{"formula": "tetragonal W8O25", "sg": "P-4, no. 81", "xc": "r2SCAN", "average volume per atom [Å³ per atom]": 16.4}